Calculated properties

In₃TaZr₁₂ (space group P4/mmm, no. 123) was studied in r²SCAN, where its unscreened Drude plasma energy equals 2.56 eV, its minimum unscreened ħω_p over polarizations equals 2.35 eV, its energy of the lowest-lying plasmon equals 16.15 eV, its −ε′/ε″ (633 nm) equals 0.19, its solar-weighted absorptance of an optically thick sample equals 37 % and its daylight transmittance of a 10 nm film equals 22 %.
ordered VW₀.₇₅Mo₀.₂₅ (space group Pmmm, no. 47) was studied in r²SCAN, where its unscreened Drude plasma energy equals 7.34 eV, its minimum unscreened ħω_p over polarizations equals 6.87 eV, its energy of the lowest-lying plasmon equals 11.95 eV, its solar-weighted absorptance of an optically thick sample equals 35 %, its daylight transmittance of a 10 nm film equals 17 % and its width of the photon-energy range with hyperbolic dispersion equals 0.00 eV.
Within r²SCAN, Al₂ZnY (space group Cmcm, no. 63) is found to have an unscreened Drude plasma energy of 4.04 eV, a minimum unscreened ħω_p over polarizations of 3.85 eV, an energy of the lowest-lying plasmon of 14.17 eV, a solar-weighted absorptance of an optically thick sample of 41 %, a daylight transmittance of a 10 nm film of 20 % and a width of the photon-energy range with hyperbolic dispersion of 0.00 eV.
Pt5Ge2 (space group C2/c) was studied in r²SCAN, where its unscreened Drude plasma energy equals 3.43 eV, its minimum unscreened ħω_p over polarizations equals 3.12 eV, its energy of the lowest-lying plasmon equals 22.11 eV, its −ε′/ε″ (633 nm) equals 0.14, its solar-weighted absorptance of an optically thick sample equals 38 % and its daylight transmittance of a 10 nm film equals 22 %.
ordered Mg₀.₇Zn₀.₃ (space group C2/m, no. 12) was studied in r²SCAN, where its unscreened Drude plasma energy equals 6.94 eV, its minimum unscreened ħω_p over polarizations equals 6.57 eV, its energy of the lowest-lying plasmon equals 11.40 eV, its −ε′/ε″ (633 nm) equals 1.8, its solar-weighted absorptance of an optically thick sample equals 14 % and its daylight transmittance of a 10 nm film equals 18 %.
Bi₂LaSb (space group P4/mmm, no. 123) was studied in r2SCAN+rVV10, where its unscreened Drude plasma energy equals 6.81 eV, its energy of the lowest-lying plasmon equals 14.14 eV, its −ε′/ε″ (633 nm) equals 0.61, its solar-weighted absorptance of an optically thick sample equals 29 %, its daylight transmittance of a 10 nm film equals 19 % and its width of the photon-energy range with hyperbolic dispersion equals 0.00 eV.
MgSn (space group Pmmn) was studied in r²SCAN, where its unscreened Drude plasma energy equals 5.33 eV, its minimum unscreened ħω_p over polarizations equals 2.49 eV, its energy of the lowest-lying plasmon equals 12.82 eV, its −ε′/ε″ (633 nm) equals 0.08, its solar-weighted absorptance of an optically thick sample equals 29 % and its daylight transmittance of a 10 nm film equals 9 %.
CaLaPd6 (space group P-6m2) was studied in r²SCAN, where its unscreened Drude plasma energy equals 3.62 eV, its minimum unscreened ħω_p over polarizations equals 3.51 eV, its energy of the lowest-lying plasmon equals 9.82 eV, its solar-weighted absorptance of an optically thick sample equals 49 %, its daylight transmittance of a 10 nm film equals 28 % and its width of the photon-energy range with hyperbolic dispersion equals 0.00 eV.
Within r²SCAN, RuCoTiSi (space group F4̄3m, no. 216) is found to have an unscreened Drude plasma energy of 3.01 eV, an energy of the lowest-lying plasmon of 19.66 eV, a solar-weighted absorptance of an optically thick sample of 53 %, a daylight transmittance of a 10 nm film of 25 % and an average imaginary part of the interband relative permittivity (800–2500 nm) of 13.
Al₃BaSi (space group I4mm, no. 107) was studied in r²SCAN, where its unscreened Drude plasma energy equals 4.29 eV, its minimum unscreened ħω_p over polarizations equals 2.68 eV, its energy of the lowest-lying plasmon equals 12.41 eV, its solar-weighted absorptance of an optically thick sample equals 42 %, its daylight transmittance of a 10 nm film equals 16 % and its width of the photon-energy range with hyperbolic dispersion equals 0.00 eV.
Ag₈Sc (space group I4/mmm, no. 139) was studied in r²SCAN, where its unscreened Drude plasma energy equals 5.04 eV, its minimum unscreened ħω_p over polarizations equals 4.84 eV, its energy of the lowest-lying plasmon equals 8.26 eV, its −ε′/ε″ (633 nm) equals 0.97, its solar-weighted absorptance of an optically thick sample equals 29 % and its daylight transmittance of a 10 nm film equals 36 %.
Within r²SCAN, Pt₂Pd₆Ge (space group P1̄, no. 2) is found to have an unscreened Drude plasma energy of 3.89 eV, a minimum unscreened ħω_p over polarizations of 3.46 eV, a −ε′/ε″ (633 nm) of 0.60, a solar-weighted absorptance of an optically thick sample of 29 %, a daylight transmittance of a 10 nm film of 22 % and a width of the photon-energy range with hyperbolic dispersion of 0.00 eV.
Within r²SCAN, Sr2YPtO6 (space group Fm-3m) is found to have an unscreened Drude plasma energy of 1.94 eV, an energy of the lowest-lying plasmon of 0.98 eV, an extent of the optically clear region above the plasmon energy of 0.84 eV, a solar-weighted absorptance of an optically thick sample of 83 %, a daylight transmittance of a 10 nm film of 90 % and an average imaginary part of the interband relative permittivity (800–2500 nm) of 0.30.
Within r²SCAN, V₂B (space group Fddd, no. 70) is found to have an unscreened Drude plasma energy of 3.22 eV, a minimum unscreened ħω_p over polarizations of 1.87 eV, an energy of the lowest-lying plasmon of 22.80 eV, a solar-weighted absorptance of an optically thick sample of 41 %, a daylight transmittance of a 10 nm film of 15 % and a width of the photon-energy range with hyperbolic dispersion of 0.00 eV.
ordered Zr₀.₅Ti₂.₅Ru₂ (space group P4/mmm, no. 123) was studied in r²SCAN, where its unscreened Drude plasma energy equals 3.46 eV, its minimum unscreened ħω_p over polarizations equals 2.50 eV, its energy of the lowest-lying plasmon equals 10.34 eV, its solar-weighted absorptance of an optically thick sample equals 42 %, its daylight transmittance of a 10 nm film equals 12 % and its width of the photon-energy range with hyperbolic dispersion equals 0.00 eV.
Within r²SCAN, AgCa₂Si (space group Fm3̄m, no. 225) is found to have an unscreened Drude plasma energy of 4.07 eV, an energy of the lowest-lying plasmon of 11.67 eV, an interband transition threshold of 0.44 eV, a −ε′/ε″ (633 nm) of 0.02, a solar-weighted absorptance of an optically thick sample of 48 % and a daylight transmittance of a 10 nm film of 30 %.
AlAg₂Mg (space group Fm3̄m, no. 225) was studied in r²SCAN, where its unscreened Drude plasma energy equals 7.62 eV, its energy of the lowest-lying plasmon equals 8.98 eV, its solar-weighted absorptance of an optically thick sample equals 30 %, its daylight transmittance of a 10 nm film equals 14 % and its average imaginary part of the interband relative permittivity (800–2500 nm) equals 7.1.
ZnNi₆Zr₂ (space group P3̄m1, no. 164) was studied in r²SCAN, where its unscreened Drude plasma energy equals 3.65 eV, its minimum unscreened ħω_p over polarizations equals 3.09 eV, its energy of the lowest-lying plasmon equals 13.87 eV, its −ε′/ε″ (633 nm) equals 0.18, its solar-weighted absorptance of an optically thick sample equals 37 % and its daylight transmittance of a 10 nm film equals 18 %.
Within r²SCAN, Zn₆PdCa₂ (space group P3̄m1, no. 164) is found to have an unscreened Drude plasma energy of 5.07 eV, a minimum unscreened ħω_p over polarizations of 4.66 eV, an energy of the lowest-lying plasmon of 11.56 eV, a −ε′/ε″ (633 nm) of 1.3, a solar-weighted absorptance of an optically thick sample of 24 % and a daylight transmittance of a 10 nm film of 27 %.
Hf2ZrCoCu2Al3 (space group Amm2) was studied in r²SCAN, where its unscreened Drude plasma energy equals 2.85 eV, its minimum unscreened ħω_p over polarizations equals 2.44 eV, its energy of the lowest-lying plasmon equals 16.40 eV, its −ε′/ε″ (633 nm) equals 0.02, its solar-weighted absorptance of an optically thick sample equals 45 % and its daylight transmittance of a 10 nm film equals 24 %.
Within r²SCAN, YRh4CuGa2 (space group P4/mmm) is found to have an unscreened Drude plasma energy of 3.69 eV, a minimum unscreened ħω_p over polarizations of 3.24 eV, an energy of the lowest-lying plasmon of 13.75 eV, a solar-weighted absorptance of an optically thick sample of 46 %, a daylight transmittance of a 10 nm film of 19 % and a width of the photon-energy range with hyperbolic dispersion of 0.00 eV.
Within r²SCAN, BiIn₄Mg (space group Cmcm, no. 63) is found to have an unscreened Drude plasma energy of 5.76 eV, a minimum unscreened ħω_p over polarizations of 5.10 eV, an energy of the lowest-lying plasmon of 11.33 eV, a −ε′/ε″ (633 nm) of 1.3, a solar-weighted absorptance of an optically thick sample of 16 % and a daylight transmittance of a 10 nm film of 14 %.
Pd5AgAu6 (space group Cmmm) was studied in r²SCAN, where its unscreened Drude plasma energy equals 5.85 eV, its minimum unscreened ħω_p over polarizations equals 5.11 eV, its energy of the lowest-lying plasmon equals 22.23 eV, its −ε′/ε″ (633 nm) equals 0.41, its solar-weighted absorptance of an optically thick sample equals 35 % and its daylight transmittance of a 10 nm film equals 29 %.
Within r²SCAN, Mg2Pt2Zn3 (space group C2/m) is found to have an unscreened Drude plasma energy of 6.78 eV, a minimum unscreened ħω_p over polarizations of 5.82 eV, an energy of the lowest-lying plasmon of 11.79 eV, a −ε′/ε″ (633 nm) of 1.6, a solar-weighted absorptance of an optically thick sample of 23 % and a daylight transmittance of a 10 nm film of 38 %.